{"formula": "Si(001)-(2×1) surface terminated with hydrogen except at the reaction site", "case": "band of the bend of GeH bonded to three Si (2 modes per cell) at the reacting site before the step I* + H* → HI(g) (at facing atoms of two dimer rows (Si-I and Ge-H)), 2.4 nm² supercell", "xc": "r²SCAN+rVV10", "harmonic vibrational frequency (intensity-weighted average) [cm^-1]": 565, "ω_harm (D in place of H) [cm^-1]": 403}
{"formula": "α-cristobalite SiO2(101) with 4.9 single silanols per nm²", "case": "band of the O-H stretch of OH bonded to Hf (the higher in wavenumber of 2 such; one mode per cell) at the reacting site after the step Hf-O-H* + SiH3(NiPr2) → Hf-O-SiH3* + HNiPr2 (earlier: HfCl4 binds at O-H and loses Cl as HCl, then H2O replaces the grafted group's Cl with OH, releasing HCl (three times)), 1.6 nm² cell", "xc": "r²SCAN+rVV10", "remark": "such values missed their lab check in r2SCAN+rVV10; the product may have lower forms", "ω_harm [cm^-1]": 3854, "0→1 transition wavenumber (Morse oscillator estimate) [cm^-1]": 3668, "ω_harm (D in place of H) [cm^-1]": 2807}